| Formula | Space group | System | Functional | Remark | Result |
|---|---|---|---|---|---|
| HfSiO4 | I4_1/amd | (Al_Si + B_Si) complex, charge -1, spin 1/2, about Cs symmetry, nucleus: Hf with 8 O at 2.08 to 2.36 Å, 2.36 Å from the atom with the most spin | PBEsol on HSE06 geometries | - | Voronoi spin population of the atom -0.008 electrons |
| a-In–Ga–Zn–O with cation ratio In:Ga:Zn = 5:1:3 | - | O atom (bonded to 1 In, 1 Ga and 2 Zn; 3.62 Å from the defect) at interstitial H (charge +1; as a hydroxyl; nearest metals Zn at 2.3 Å, Zn at 2.4 Å, Zn at 2.6 Å, In at 2.8 Å and Zn at 3.0 Å) | DFT (r2SCAN) | such values missed their lab check; a learned potential made the glass | C_Q(¹⁷O) -3.99 MHz; asymmetry parameter of the nuclear quadrupole interaction 0.27 |
| unmodified MgO (100) surface | - | ordered monolayer of the carboxylic acid C5H10O2 (R-COOH → RCOO* + H*, R = butyl, H* on a surface anion), 3.79 molecules/nm², 1 per cell | rev-vdW-DF2 | not checked against measurements | ΔE_rxn per molecule (vs uncoated surface + gas, negative if favourable) -1.63 eV; area-normalized reaction energy with respect to the uncoated substrate and the vapor (negative values favorable) -6.2 eV/nm² |
| amorphous In-Ga-Zn oxide (In:Ga:Zn = 2:3:1) | - | Ga atom (bonded to 5 O; 3.77 Å from the defect) at interstitial H (charge -1; as H on metal; nearest metals Zn at 1.7 Å, Zn at 2.0 Å, In at 2.4 Å, In at 2.8 Å and Ga at 3.6 Å) | DFT (r2SCAN) | not checked against measurements; a learned potential made the glass; usually not the lowest form at this charge; includes a lasting rearrangement of the glass; without the cell's charged background, about 0.2 eV higher per unit of positive charge; with the core hole its sign may differ | Ga 1s BE shift (initial state only) vs. mean Ga BE of the defect-free film -0.46 eV; Ga 1s binding energy shift without final-state effects, relative to the same atom in the absence of the defect 0.15 eV |
| 4H-SiC | P63mc | B on Si's site next to B on Si's site, 4H polytype, charge -1, C1 symmetry, atom: the defect's B with the shorter distance to its nearest C, with 3 C as neighbours | DFT (r2SCAN) | - | Einstein frequency along the stiffest axis (all other atoms fixed) 731 cm⁻¹; middle principal Einstein frequency of the atom with the rest of the lattice held fixed 715 cm⁻¹; single-atom vibrational frequency in the softest direction with all other atoms frozen 493 cm⁻¹ |
| O loss from MoO2(acac)2* to give MoO(acac)2*, with O left adsorbed, on Mo(110) already covered by 4.6 adsorbed H per nm² | - | 1.75 nm² cell, acac: acetylacetonate | harmonic transition-state theory on RPBE//rev-vdW-DF2 | an adsorbed state may be short-lived; may be too fast, as any rise to the separated fragments isn't counted | log10 of the rate constant of the forward reaction in s⁻¹ at 200 °C 10.2; log10 of the rate constant of the forward reaction in s⁻¹ at 300 °C 10.7; log10 of the rate constant of the forward reaction in s⁻¹ at 400 °C 11.0 |
| ordered Hf0.5Zr0.5O2 | Pc | (Ta_Hf + O_i) complex, +1 charge state, polar o-phase, Hf and Zr ordered on alternate (001) planes, O site with O–Zr = 2.04–2.16 Å (×2) and O–Hf = 2.13 Å (×1) | DFT (r2SCAN) | such values missed their lab check | initial-state ΔBE(O 1s) vs. defect-free crystal (single atom at r = 0.9 Å from defect center) 2.61 eV; initial-state ΔBE(O 1s) vs. defect-free crystal (single atom at r = 1.5 Å from defect center) 2.36 eV; initial-state ΔBE(O 1s) vs. defect-free crystal (single atom at r = 1.9 Å from defect center) 0.42 eV; initial-state ΔBE(O 1s) vs. defect-free crystal (single atom at r = 2.0 Å from defect center) 0.60 eV; initial-state ΔBE(O 1s) vs. defect-free crystal (single atom at r = 2.5 Å from defect center) 0.31 eV; initial-state ΔBE(O 1s) vs. defect-free crystal (single atom at r = 2.6 Å from defect center) 0.62 eV |
| elementary step Ta(CH3)3(NH3)Cl2* → Ta(CH3)3(NH2)Cl2* + H* on the N-terminated (10-11) surface of ε-phase TaN | - | - | r2SCAN+rVV10//rev-vdW-DF2 | the same calculation in rev-vdW-DF2 missed its lab check; the barrier may be far too high, as the path may not begin at the reactant's lowest pose; only an estimate, as no saddle converged; further bonds break past the saddle | energy barrier for the surface reaction from the adsorbed initial state 1.43 eV |
| m-HfO2 | - | (Sr_Hf + Vac_O) complex, O sublattice position coordinated by 3 Hf atoms, mean separation 2.08 Å, total spin magnetization 0 μB (charge state +2), 1 μB (charge state +1), metastable state of the +1 defect | HISS | one charge is never the lowest (negative U); such barriers missed their lab check, and real ones can be far lower | electron capture barrier from Marcus theory (initial charge state +2) 0.09 eV |
| β-Si3N4 | - | (Hf_Si + O_i) complex, lowest-energy structure taken separately for each charge | hybrid DFT (HSE06) | not checked against measurements | lowest principal value of the defect elastic dipole, q = -2, Fermi energy at the valence-band maximum (expansion positive) 12.9 eV; P2 (principal elastic dipole components ordered P1 ≤ P2 ≤ P3, positive = expansive), q = -2, EF = E_VBM 26.5 eV; largest principal value of the elastic dipole tensor in charge state -2 with the Fermi level at the VBM (positive for lattice expansion) 31.9 eV |
| reaction Hf(N(CH3)2)3Cp(g) + 1/2 Si2H6(g) → HfSi(s) + 4 C2H4(g) + 3 HCN(g) + 7/2 H2(g) | - | - | r2SCAN+rVV10//rev-vdW-DF2 | this method missed its lab check, putting depositions too far uphill | ΔE_elec of reaction 8.84 eV; Gibbs free energy of reaction at 200 °C and 1 bar partial pressure of each gas 1.69 eV; Gibbs free energy of reaction at 300 °C and 1 bar partial pressure of each gas 0.41 eV; Gibbs free energy of reaction at 400 °C and 1 bar partial pressure of each gas -0.88 eV |
| bare Cu(111) | - | surface Cu atom (bonded to 9 Cu, and to C of the adsorbate; level with the adsorbate-free surface's top heavy atom; one of 3 alike) beside the adsorbed product of the step Ni(CO)4 → Ni(CO)3* + CO*, coverage 1.14 per nm² | RPBE ΔSCF on r2SCAN+rVV10 geometries | its lab check passed, but had no case like this; the product may have lower forms | binding energy of the Cu 2p3/2 photoemission line (zero at the Fermi level, calibrated using one measured line) 933.01 eV; binding energy offset of the copper 2p3/2 photoemission peak from the substrate's own peak 0.20 eV |
| TaC | Fm-3m | Be_i defect | PBEsol on r2SCAN geometries | not checked against measurements | dissolution energy of Be, referenced to bulk Be 3.49 eV |
| Al7BN8 | Cm | K_B defect, ordered alloy, elemental reference states for all atomic chemical potentials | hybrid DFT (HSE06) | not checked against measurements | E_f(q = +4, EF = E_VBM) 3.99 eV; E_f(q = +3, EF = E_VBM) 4.21 eV; E_f(q = +1, EF = E_VBM) 5.09 eV; E_f(q = 0, EF = E_VBM) 5.84 eV; E_f(q = -1, EF = E_VBM) 6.96 eV |
| indium zinc oxide (amorphous, 1 In per 3 Zn) | - | Zn atom (bonded to 4 O; 3.34 Å from the defect) at interstitial H (charge -1; as a hydroxyl; nearest metals Zn at 2.5 Å, In at 2.5 Å, Zn at 2.6 Å, In at 2.7 Å and Zn at 2.7 Å) | DFT (r2SCAN) | such values missed their lab check; a learned potential made the glass; it may ionize in a larger cell; metals trap two of the electrons, and in HSE06 such forms are almost never as stable as charge +1 | nuclear quadrupole coupling constant C_Q of ⁶⁷Zn 36.4 MHz; asymmetry parameter of the nuclear quadrupole interaction 0.49 |
| gas-phase abstraction Ir(acac)3 + OH → Ir(CH3C(O)CHC(CH2)O)(acac)2 + H2O | - | acac: acetylacetonate | ωB97X-D3(BJ) | - | R_C–H (reacting bond in reactant 1) 1.10 angstrom; Mayer bond order in reactant 1 of the C–H bond involved in the reaction 0.96; Hirshfeld charge of Ir in the first reactant 0.36 e; q_Hirshfeld(C) at the reaction site in the first reactant -0.11 e |
| alpha-Al2O3 | R-3c | (Ca_Al + Zn_Al) complex, charge -1, spin 1/2, about C1 symmetry, nucleus: O with 4 Al at 1.85 to 1.98 Å, 2.58 Å from the atom with the most spin | hybrid DFT (HSE06) | - | isotropic part of the ¹⁷O hyperfine tensor -4.06 MHz; ¹⁷O dipolar hyperfine coupling T (A∥ = a_iso + 2T) -4.88 MHz; nuclear quadrupole coupling constant of ¹⁷O 2.22 MHz; nuclear quadrupole coupling asymmetry η 0.57; Voronoi spin population of the atom 0.026 electrons; integrated s spin density inside the atomic PAW sphere 0.001 electrons |
| a-In–Ga–Zn–O with cation ratio In:Ga:Zn = 1:4:1 | - | O atom (bonded to 3 Ga at 1.84 to 1.96 Å), no defects, quench #5 | HSE06 on r2SCAN geometries | such values missed their lab check; a learned potential made the glass | C_Q(¹⁷O) 5.01 MHz |
| a-In–Ga–Zn–O with cation ratio In:Ga:Zn = 4:1:1 | - | O atom (bonded to 4 In; 3.46 Å from the defect) at interstitial H (charge +1; as a hydroxyl; nearest metals In at 2.4 Å, In at 2.6 Å, In at 2.7 Å, Ga at 2.8 Å and Ga at 2.8 Å) | DFT (r2SCAN) | not checked against measurements; a learned potential made the glass; includes a lasting rearrangement of the glass; without the cell's charged background, about 0.2 eV higher per unit of positive charge; with the core hole its sign may differ | O 1s BE shift (initial state only) vs. mean O BE of the defect-free film 0.16 eV; O 1s binding energy shift without final-state effects, relative to the same atom in the absence of the defect 0.09 eV |
| indium gallium oxide (amorphous, 2 In per 1 Ga) | - | In atom (bonded to 6 O and 1 H; to 6 O without the defect; 1.89 Å from the defect) at an O vacancy holding one H (charge -1; as H on metal; the missing O was bonded to 2 In and 1 Ga; nearest metals Ga at 1.9 Å, In at 2.1 Å, In at 2.3 Å, In at 3.2 Å and Ga at 3.3 Å) | DFT (r2SCAN) | not checked against measurements; a learned potential made the glass; metals trap two of the electrons, and in HSE06 such forms are almost never as stable as charge +1; without the cell's charged background, about 0.2 eV higher per unit of positive charge; with the core hole its sign may differ | In 1s BE shift (initial state only) vs. mean In BE of the defect-free film 0.07 eV; In 1s binding energy shift without final-state effects, relative to the same atom in the absence of the defect 0.44 eV |
| Si(100)-(2×1):F with one F on each dimer atom | - | etch step (*O)(*Si)(*SiF)SiF + F(g) → (*O)(*SiF)SiF2 + *Si• (F• breaking the Si-Si back bond; O inserted in one of its back bonds), A = 1.18 nm² per surface cell | r2SCAN+rVV10 | not checked against measurements; its electronic state is in doubt | product energy with respect to the separated reactants -4.47 eV |
| the reaction CH3CH(CH3)OH* → CH3CH(CH2)OH* + H* on Ru(0001) precovered with 1.3 hfac per nm² | - | 1.59 nm² cell, hfac: hexafluoroacetylacetonate | harmonic transition-state theory on RPBE//rev-vdW-DF2 | any barrier to entering the layer is left out; may be too fast, as any rise to the separated fragments isn't counted | log10 γ (reaction probability per gas-phase collision with the surface, no blocking by the layer, 300 °C) -10.0 |
| clean rutile GeO2(110) slab | - | ordered monolayer of the sulfonic acid C6H6O3S (R-SO3H → RSO3* + H*, R = phenyl, H* on a surface anion), 4.2 molecules/nm², 3 per cell | BEEF-vdW on rev-vdW-DF2 geometries | this kind of calculation missed its lab check; sensitive to the slab's thickness; such changes were mostly too negative; not every molecule is bonded to the surface; protons moved, so the layer isn't quite the equation's product | ΔΦ (vacuum level shift, no band bending) -2.54 eV |
| NH2-treated Ga dangling bond (N3 back-bonded) near the Si3N4/Al0.25Ga0.75N interface on the polar faces | - | cation-polar (0001) Al0.25Ga0.75N/Si3N4 interface #1, site 0.6 Å into Al0.25Ga0.75N | HISS | one site in one model; a metastable level in HSE06; a lower structure may be missing; the passivant also bonds to other atoms; the carrier is trapped on other atoms nearby; its depth differs with its charge; the same calculation in HSE06 missed its lab check | +2/+1 CTL relative to the Al0.25Ga0.75N VBM 1.35 eV; +2/0 CTL relative to the Al0.25Ga0.75N VBM 1.09 eV |